Simulation summary

Compound; Case; Theory; Remark; ¹⁷O NMR quadrupolar coupling parameter C_Q [MHz]; η (EFG)
InGaZnO4 in the amorphous state; "O atom (bonded to 1 In and 2 Ga; 3.30 Å from the defect) at an O vacancy (charge 0; the missing O was bonded to 2 In and 1 Ga; nearest metals In at 1.9 Å, In at 1.9 Å, Ga at 3.0 Å, In at 3.1 Å and Ga at 3.5 Å)"; DFT (r2SCAN); "such values missed their lab check; a learned potential made the glass"; 4.41; 0.53